1. rhombohedral Cs4CePm3S8 (space group R-3m): HSE06 (remark: 4f levels left out) computed energy gap 2.72 eV